r2SCAN run on monoclinic RhMg₃La (010) surface [P2₁/m], outermost layer 2 Mg, subsurface LaMgRh finished: WF = 3.5 eV
PBE0 run on monoclinic ZrO2 [P21/c], C on O's site next to interstitial H finished: pairing energy ((C_O–Hᵢ)[3+] from C_O[2+] + Hᵢ[+], positive if bound) = 1.14 eV, pairing energy ((C_O–Hᵢ)[+] from C_O[0] + Hᵢ[+], positive if bound) = 1.64 eV, pairing energy ((C_O–Hᵢ)[−] from C_O[2−] + Hᵢ[+], positive if bound) = 1.62 eV, pairing energy ((C_O–Hᵢ)[3−] from C_O[2−] + Hᵢ[−], positive if bound) = -0.28 eV
HSE06 run on orthorhombic Ga₂InN₃ [Cmc2₁], missing Ga atom (remark: further charges may be stable) finished: charge-state transition level (3+/2+) referenced to the VBM = 0.62 eV, charge-state transition level (3+/2+) under the CBM = 1.54 eV, charge-state transition level (2+/+) referenced to the VBM = 1.12 eV, charge-state transition level (2+/+) under the CBM = 1.04 eV, charge-state transition level (+/−) referenced to the VBM = 1.54 eV, charge-state transition level (+/−) under the CBM = 0.63 eV
r2SCAN run on tetragonal Ga₂Ir₃Mg (100) surface [P4/mmm], outermost layer a half layer of MgGa₂, subsurface 3 Ir finished: WF = 4.1 eV